DFT results

At the r2SCAN0 level, Cd2Sn3O8 (C2/m, monoclinic) (3 GPa) shows a theoretical bandgap of 4.3 eV.
At the GGA-PBEsol level, AlInW2O8 (P-3m1, trigonal) shows a theoretical direct band gap of 3.936 eV.